r²SCAN+rVV10 run on m-Hf0.5Zr0.5O2 (011) slab in vacuum (P21/c, 8 cation layers), Hf and Zr in alternate planes, at +1.5% biaxial strain, bare (remark: this method missed its lab check) finished: interlayer relaxation between cation layers 1 and 2 relative to the bulk (numbered from the surface with the higher vacuum level) = -18.8 %, interlayer relaxation between cation layers 2 and 3 relative to the bulk (numbered from the surface with the higher vacuum level) = 7.0 %, interlayer relaxation between cation layers 3 and 4 relative to the bulk (numbered from the surface with the higher vacuum level) = -4.0 %, interlayer relaxation between cation layers 4 and 5 relative to the bulk (numbered from the surface with the higher vacuum level) = 2.3 %, interlayer relaxation between cation layers 5 and 6 relative to the bulk (numbered from the surface with the higher vacuum level) = -4.0 %, interlayer relaxation between cation layers 6 and 7 relative to the bulk (numbered from the surface with the higher vacuum level) = 7.7 %
HISS run on a-Ga-Zn-O (Ga:Zn = 1:2) containing an H_i defect, 156-atom sample no. 4 (remark: a learned potential made the glass; not checked against measurements) finished: depth of the (+1/-1) level below the conduction band edge with each charge state at its most stable site and only the hydride counted at -1 = -0.17 eV, E_CBM − ε(+1/-1), each charge state in its own ground-state site = -0.16 eV
ωB97M-V/SMD//B3LYP-D4 with no outer waters run on aqueous conversion of [Ni(C2H6O7P2)(H2O)4] (octahedral, triplet, ligand bound by 2 phosphoryl O, protonated at alcohol O and phosphoryl O ×2) to [Ni(C2H6O7P2)(H2O)5] (octahedral, triplet, ligand bound by 1 phosphoryl O, protonated at alcohol O and phosphoryl O ×2), balanced by liquid water; ligand, in any protonation state: 1-hydroxyethane-1,1-diphosphonate (remark: not checked against measurements) finished: standard Gibbs energy change (ΔG°, 25 °C) = 24.4 kJ/mol
r²SCAN+rVV10//rev-vdW-DF2 run on the reaction PH* → H* + P* on Co(0001) (remark: the same calculation in rev-vdW-DF2 missed its lab check; the path may rise further; only an estimate, as no saddle converged) finished: Ea from the adsorbed reactant = 0.11 eV
HSE06-D3(BJ)//r²SCAN+rVV10 run on OH-terminated amorphous HfO2 (6.7 OH nm⁻²), reaction O-H* + HfCp(NMe2)3 → O-Hf(C5H5)(NMe2)2* + HNMe2 (HfCp(NMe2)3 = (cyclopentadienyl)tris(dimethylamido)hafnium) at a full inhibitor layer of benzenethiol (bound by PhSH + OH* → C6H5S* + H2O; 4.2 per nm²), 1.19 nm² cell (remark: not checked against measurements; a higher saddle may lie on the way; a surface atom is drawn up, over an unknown barrier; an unconfirmed saddle; one patch of a glass that a learned potential made) finished: ETS relative to the separated reactants = 2.51 eV, ETS − EIS, with the adsorbed state as initial state (IS) = 3.40 eV, transition-state energy difference between the inhibited and uninhibited surfaces (inhibited − uninhibited, each at its best site) = 4.26 eV
PBEsol run on polar orthorhombic (Pca21) Hf0.5Zr0.5O2 with La on 6.25% of the cation sites and compensating vacancies on 1.56% of the O sites, clamped to the polar phase's (001) plane at +3% biaxial strain, in its own lowest orientation, one quasi-random Hf15Zr15La2O63 cell (remark: not checked against measurements) finished: calculated band gap (counting any defect levels) = 3.5 eV
r²SCAN run on extra Zn atom in OSG (SiCOH) with a CH3:Si ratio of 1:3, charge +2, mean over cells' lowest sites (remark: this method missed its lab check; the glass is a bond-switching model) finished: dNN of Zn = 2.04 Å
ωB97M-V without VV10//ωB97X-D3(BJ) run on gaseous Zr(MeCp)2, name: bis(methylcyclopentadienyl)zirconium (remark: not checked against measurements) finished: rotationally averaged electronic polarisability in the static limit = 26.9 Å3
r²SCAN+rVV10//rev-vdW-DF2 run on N2H4(ads) → 2 NH2(ads) on Rh(111) with 4.0 preadsorbed Cl atoms per nm², surface cell area 1.01 nm² (remark: not checked against measurements; the slab's lower magnetic state isn't used) finished: reaction energy with each species adsorbed separately = -1.11 eV
r²SCAN run on a-In-Ga-O (In:Ga = 1:1) containing an O_i defect, at a site where it rests at charge 0 as a peroxide ion, with O bonded to Ga at 1.95 Å, and O bonded to Ga at 1.92 Å, Ga at 1.96 Å (remark: a learned potential made the glass; not checked against measurements, and a related check on crystals missed; a single hole may be bound too weakly; one site in one model) finished: (-/0) thermodynamic transition level below the conduction band edge = 0.94 eV, (2-/-) thermodynamic transition level below the conduction band edge = 0.79 eV, (-/0) thermodynamic transition level above the valence band edge = 0.80 eV, (2-/-) thermodynamic transition level above the valence band edge = 0.95 eV
r²SCAN run on self-diffusion along a symmetrical (10-12)[1-210] tilt grain boundary in hexagonal close-packed titanium (remark: this method missed its lab check; the host has moments that may be an artifact; not relaxed in its magnetic state) finished: Ti vacancy migration energy along [1-210] = 0.49 eV, Ti vacancy migration energy along [10-1-1] = 0.66 eV
ωB97M-V//ωB97X-D3(BJ) run on gaseous C3H13O4Si4 (SMILES C[SiH]1O[SiH]O[SiH](C)O[SiH](C)O1) (remark: not checked against measurements) finished: adiabatic electron affinity EA_ad = 1.71 eV